Calculated properties

PBE0-D3(BJ)/SMD//B3LYP-D4 gives the formation of SiF(NH2)3 and Si(OH)3(NH2) from HF and Si(NH2)3(NHSi(OH)3) in an aqueous medium (1 mol dm⁻³ in pure water, undissociated forms, no explicit solvent) (remark: checked against only a few measurements; the continuum hydrates HF too weakly) a free-energy change ΔG from reactants to products at 25 °C of -76.2 kJ mol⁻¹. ωB97M-V/SMD//B3LYP-D4 gives the formation of SiF4 and SiH3(CH2SiH3) from HF and SiF3(CH(SiH3)2) in an aqueous medium (1 mol dm⁻³ in pure water, undissociated forms, no explicit solvent) (remark: checked against only a few measurements; the continuum hydrates HF too weakly) a free-energy change ΔG from reactants to products at 25 °C of -94.7 kJ mol⁻¹ and an electronic energy difference ΔE_el (products minus reactants) of -87.6 kJ mol⁻¹.